First-principles data

| Compound | Symmetry | Case | Theory | Remark | Result |
|---|---|---|---|---|---|
| W3Mo2S6Se4 | Cm | 2D sheet, 2L | rVV10 | - | conduction band minimum below the vacuum level 4.12 eV |
| Sn3TeSe3 | P21/m | neutral Se-on-Te antisite defect, 28-site supercell, all Δμ = 0 relative to the elemental phases | HSE06 | doubtful: it includes the strain energy of another functional's geometry | defect formation enthalpy ΔHf -0.33 eV |
| Nb3Ru | Immm | (100)-oriented surface, slab thickness = 9.6 Å | r2SCAN | - | DOS near EF (about ±0.2 eV) 0.934 states/eV per atom |
| CsTaAs2O8 | C2/m | - | r2SCAN+rVV10 | - | volume 17.2 Å³/atom |
| FePd4CoPt3 | Cm | - | r2SCAN | doubtful: it includes the strain energy of another functional's geometry | formation energy referenced to the C2/m phases of FePd4Pt4 and FePd4Co4 -15.76 meV per atom |
| LaZrCu | Cmcm | (100)-oriented surface, slab thickness = 10.1 Å | r2SCAN+SOC | - | DOS near EF (about ±0.2 eV) 1.065 states/eV per atom |
| PdNi3B2 | Fmm2 | neutral Pd-on-Ni antisite defect (site 2 of 2), 36-site supercell | r2SCAN | - | average nearest-neighbor outward relaxation at the defect site 0.109 Å; maximum displacement of a host atom from its unrelaxed position 0.131 Å |
| PdNiAuIn2 | P3m1 | - | HISS | - | calculated band gap 0.00 eV |
| MnTeMoO6 | - | 2D sheet | HSE03 | - | ionization potential 7.11 eV |
| YCu2Zn3 | P6/mmm | Cd on the Cu site, 1 in every 12 substituted | HSE06 | - | substitution energy E_sub 0.41 eV |
| Ba2Pd4InSn3 | P-4m2 | neutral In-on-Pd antisite (site 3 of 3), 30-atom cell | r2SCAN | - | average nearest-neighbor outward relaxation at the defect site 0.167 Å; maximum displacement of a host atom from its unrelaxed position 0.363 Å |
| Sr2SbBr | I41/amd | - | HSE06 | - | calculated band gap 1.66 eV |
| LiAgSO4 | I-4 | Mn on the Ag site, 1 in every 5 substituted | r2SCAN | doubtful: the moment doesn't fit the electron count, so bands are partly filled on this k-mesh | total magnetic moment per cell 4.964 μB; maximum site-projected spin moment 4.494 μB |
| CaIrO3-type NaNiF3 | - | neutral F vacancy (site 2 of 2), 30-site supercell | PBEsol+U | not the ground state | total magnetic moment per cell 11 μB; maximum site-projected spin moment 1.829 μB |
| IrMoO5 | Amm2 | Al substituting for Ir, 1 in 4 | MS-PBEl | doubtful: it includes the strain energy of another functional's geometry | substitution energy E_sub -5.97 eV |
| TaNbAsP | Cm | - | r2SCAN+rVV10 | doubtful: it includes the strain energy of another functional's geometry | E_f -0.88 eV atom⁻¹ |